Simulation summary

1. monoclinic In$_{2}$TiF$_{8}$ in C2/m: r2SCAN+U+rVV10 distance to the next valence band 2.40 eV